Calculated properties

With HSE06, we obtain for a Fe-for-vanadium substitution in HfV₂O₆ [C2/m] (substituted fraction x = 1/6) a calculated maximum gap around the Fermi energy of 1.307 eV, a calculated energy gap between occupied and unoccupied states of 1.208 eV, a total spin magnetic moment of the cell of 9 μB and a maximum local spin moment of 3.924 μB.

Calculations on a neutral missing Cs atom in Cs₃PS₃ [R3m] (28-atom supercell) with HSE06 yield a calculated maximum gap around the Fermi energy of 1.787 eV, a calculated energy gap between occupied and unoccupied states of 1.246 eV, a total spin magnetic moment of the cell of 1 μB and a maximum local spin moment of 0.214 μB.

With HSE06, we obtain for a neutral Te-on-Cd antisite defect in CdHg₃Se₃Te [R3m] (32-atom supercell) (remark: doubtful: the step to a band edge, which was taken from another method's bands, may not hold here) a calculated maximum gap around the Fermi energy of 0.324 eV.

Calculations on RbNaTa2O6 [P4/mmm] with DD-RSH-CAM yield a calculated maximum gap around the Fermi energy of 4.246 eV and a calculated energy gap between occupied and unoccupied states of 4.246 eV.

With LDA, we obtain for Cu substituting for Hg in HgCN2 [P21/c] (1 in 8) a calculated maximum gap around the Fermi energy of 1.489 eV and a calculated energy gap between occupied and unoccupied states of 0.121 eV.

With PBEsol, we obtain for a neutral As self-interstitial in K₃NaCu₂As₂ [Pm] (32-atom supercell) a calculated maximum gap around the Fermi energy of 0.545 eV and a calculated energy gap between occupied and unoccupied states of 0.000 eV.

With HSE06, we obtain for a neutral Sb-on-I antisite defect in KMnSbI₆ [P312] (27-atom supercell) (remark: doubtful) a calculated maximum gap around the Fermi energy of 1.347 eV, a calculated energy gap between occupied and unoccupied states of 1.347 eV, a total spin magnetic moment of the cell of 13 μB and a maximum local spin moment of 4.515 μB.

Calculations on a neutral As-on-In antisite defect (site 3 of 3) in In₆N₅As [P31m] (36-atom supercell) with PBE0 yield a calculated maximum gap around the Fermi energy of 1.297 eV and a calculated energy gap between occupied and unoccupied states of 1.297 eV.

Calculations on Ag₈In₄B₄PSe₁₅ [P1] with r2SCAN-L yield a calculated maximum gap around the Fermi energy of 0.733 eV and a calculated energy gap between occupied and unoccupied states of 0.000 eV.

Calculations on Hg₂AsCl₂ [C2/m] with HSE06 yield a calculated maximum gap around the Fermi energy of 2.213 eV and a calculated energy gap between occupied and unoccupied states of 2.213 eV.

With HSE06, we obtain for P substituting for O in NiAs-type BaO [P63/mmc] (1 in 24) a calculated maximum gap around the Fermi energy of 1.440 eV, a calculated energy gap between occupied and unoccupied states of 1.440 eV and a total spin magnetic moment of the cell of 1 μB. As measured, undoped BaO (rocksalt, Fm-3m) has a band gap of 4.0 eV.

Calculations on a Sb-for-Mo substitution in scheelite-type SrMoO₄ [I4₁/a] (substituted fraction x = 1/4) with PBEsol+U yield a calculated maximum gap around the Fermi energy of 3.493 eV and a calculated energy gap between occupied and unoccupied states of 0.000 eV.

With HSE06, we obtain for Zn₄AuP₇ [P1] (widely separated impurity pair) a calculated maximum gap around the Fermi energy of 0.524 eV and a calculated energy gap between occupied and unoccupied states of 0.524 eV.

With HSE06, we obtain for a neutral missing Al atom (site 1 of 3) in In₄Al₃Sb₇ [Cm] (42-atom supercell) a calculated maximum gap around the Fermi energy of 0.804 eV and a calculated energy gap between occupied and unoccupied states of 0.000 eV.

Calculations on CsTe₄ [P2₁/c] with revM11 yield a calculated maximum gap around the Fermi energy of 5.200 eV and a calculated energy gap between occupied and unoccupied states of 5.200 eV.

Calculations on scheelite ZrGeO₄ with LDA yield a calculated maximum gap around the Fermi energy of 3.822 eV and a calculated energy gap between occupied and unoccupied states of 3.822 eV.

With DD-RSH-CAM, we obtain for a F-for-O substitution (5-fold site) in RbLiCrO₄ [P31c] (4.17% F-doped) (remark: doubtful) a calculated maximum gap around the Fermi energy of 6.441 eV.

Calculations on chalcopyrite CuInSe₂ with HSE06 yield a calculated maximum gap around the Fermi energy of 0.768 eV and a calculated energy gap between occupied and unoccupied states of 0.768 eV. In the lab, CuInSe2 (I-42d) shows a band gap of 1.04 eV (chalcopyrite, 300 K).

Calculations on a neutral Se vacancy (site 8 of 8) in Pb4Cd3SnSe8 [Pm] (32-atom cell) with HSE06 yield a calculated maximum gap around the Fermi energy of 0.688 eV and a calculated energy gap between occupied and unoccupied states of 0.688 eV.

Calculations on a neutral Fe-on-S antisite defect in α-FeSO₄ (36-atom supercell) with r2SCAN+rVV10 yield a calculated maximum gap around the Fermi energy of 0.449 eV and a calculated energy gap between occupied and unoccupied states of 0.020 eV.

With RS-DDH, we obtain for MgCd2Zn3Se6 [Cm] a calculated maximum gap around the Fermi energy of 2.361 eV and a calculated energy gap between occupied and unoccupied states of 2.361 eV.

With BEEF-vdW, we obtain for a neutral Ti-on-Te antisite defect in Na₂TiTeO₆ [R3̄] (40-atom supercell) (remark: doubtful: the moment doesn't fit the electron count, so bands are partly filled on this k-mesh) a calculated maximum gap around the Fermi energy of 1.407 eV and a calculated energy gap between occupied and unoccupied states of 0.000 eV.

With MN15-L, we obtain for Mg3Cd2HgS6 [Cm] a calculated maximum gap around the Fermi energy of 2.193 eV and a calculated energy gap between occupied and unoccupied states of 2.193 eV.

With HISS, we obtain for a Pb-for-Si substitution (site 2 of 2) in SiSe₂ [P2₁/c] (substituted fraction x = 1/8) (remark: doubtful) a calculated maximum gap around the Fermi energy of 1.802 eV. When undoped SiSe2 (phase not stated) is measured, the band gap is 2.4 eV.

Calculations on a neutral Sr vacancy in SrB2PbO6 [R-3] (40-atom cell) with HSE06 yield a calculated maximum gap around the Fermi energy of 2.683 eV, a calculated energy gap between occupied and unoccupied states of 0.044 eV, a total spin magnetic moment of the cell of 2 μB and a maximum local spin moment of 0.159 μB.

With optB86b-vdW, we obtain for SnGeO₄ [I4₁md] a calculated maximum gap around the Fermi energy of 1.283 eV and a calculated energy gap between occupied and unoccupied states of 1.283 eV.

With WC, we obtain for a S-for-O substitution in SrB₂MnO₆ [R3̄] (substituted fraction x = 1/24) a calculated maximum gap around the Fermi energy of 1.491 eV and a calculated energy gap between occupied and unoccupied states of 1.491 eV.

Calculations on a Mg-for-Bi substitution in LaCu₂BiO₂Te₂ [P4mm] (substituted fraction x = 1/4) with HSE06 yield a calculated maximum gap around the Fermi energy of 0.927 eV and a calculated energy gap between occupied and unoccupied states of 0.000 eV.

With HISS, we obtain for In substituting for Ga (site 2 of 2) in Ga5Al3As8 [P-4m2] (1 in 20) a calculated maximum gap around the Fermi energy of 2.177 eV and a calculated energy gap between occupied and unoccupied states of 2.177 eV.

With DD-r2SCANH, we obtain for a Ru-for-As substitution in InAsS₄ [I4̄] (substituted fraction x = 1/5) a calculated maximum gap around the Fermi energy of 1.879 eV, a calculated energy gap between occupied and unoccupied states of 1.879 eV, a total spin magnetic moment of the cell of 1 μB and a maximum local spin moment of 0.536 μB.

Calculations on a Ge-for-Si substitution in high-pressure clinoenstatite (MgSiO₃) (substituted fraction x = 1/12) with HSE06 yield a calculated maximum gap around the Fermi energy of 6.330 eV and a calculated energy gap between occupied and unoccupied states of 6.330 eV. When undoped MgSiO3 (enstatite, Pbca) is measured, the band gap is 8.8 eV (300 K, normal-incidence specular reflectance).

With r2SCAN+D3(BJ)-ATM, we obtain for a Se-for-O substitution in cubic Y₂O₃ [Ia3̄] (substituted fraction x = 1/24) a calculated maximum gap around the Fermi energy of 3.629 eV and a calculated energy gap between occupied and unoccupied states of 3.629 eV. Experiment gives undoped Y2O3 (cubic, Ia-3) a band gap of 5.6 eV.